Calculated properties

Cu2MgO4 [I41/a], Sc on Mg's site, in equilibrium with the phases into which the crystal would decompose
functional: r2SCAN with HSE06 band edges
remark: further charges may be stable
E_f(q = 0, EF = E_VBM): 0.06 eV

Cr5As4 [I4/m]
functional: r2SCAN + SOC
As orbital moment for magnetization along the c axis: 0.002 μ_B
orbital magnetic moment of arsenic with spins along the a axis: 0.003 μ_B

B2 Ni3 Rh2 [C2/m]
functional: DFT (r2SCAN)
elastic stiffness C46: 2.3 GPa

As1 B3 O6 [C2]
functional: DFT (r2SCAN)
√⟨u_a²⟩ of B at 298 K: 0.075 angstrom
b-axis RMS displacement of B at 298 K: 0.095 angstrom
rms displacement of B along c at 298 K: 0.074 angstrom
√⟨u_a²⟩ of As at 298 K: 0.082 angstrom
b-axis RMS displacement of As at 298 K: 0.080 angstrom
rms displacement of As along c at 298 K: 0.108 angstrom

Au1 Mg2 Pd5 [Pbam]
functional: DFT (r2SCAN)
gold electric field gradient (Vzz): -13.7 ×10²¹ V/m²
electric field gradient asymmetry η at the gold nucleus: 0.18

Zr5Pb3/AlGaN2(000-1) interface
functional: DFT (r2SCAN)
γ_int: 0.39 J/m²

Ru(0001) on LiTaO3(11−20) (lithium niobate structure)
functional: r2SCAN+rVV10 with HSE06 band edges
Schottky barrier Φn: 1.66 eV

Au1 In4 Pt3 Sr2 [P-4m2]
functional: DFT (r2SCAN)
magnitude of the Au quadrupole coupling constant: 256 MHz
highest Au NQR frequency: 128 MHz

Ag2 Ca1 O4 [I4_1/a], Ni-on-Ca substitution (Ni_Ca), in equilibrium with the phases into which the crystal would decompose
functional: r2SCAN with HSE06 band edges
E_f(q = +2, EF = E_VBM): 0.61 eV

C6 Cs2 Li1 Mn1 N6 [C2/m]
functional: DFT (r2SCAN)
spin splitting between the valence band edges: 1.13 eV
energy separation between the spin-up and spin-down conduction band minima: 2.63 eV

Sr5Ge2Bi [I4/mcm]
functional: DFT (r2SCAN)
formation energy per atom: -0.83 eV/atom

Ge1 Rb1 Te3 V1 [P2_1/m]
functional: r2SCAN + SOC
anisotropy constant K: 0.012 MJ/m³
magnetic anisotropy energy (MAE): 0.015 meV per magnetic atom